Computed values

GeRu2O6 (space group P2/c)
functional: r2SCAN
mean atomic volume: 10.2 A^3/atom

NiMo$_{3}$Te$_{3}$ (space group C2/m)
functional: r²SCAN+rVV10
crystal density: 7.85 g/cm3
cohesive energy E$_{c}$: 4.47 eV per atom
N(E$_{F}$): 0.057 per eV per atom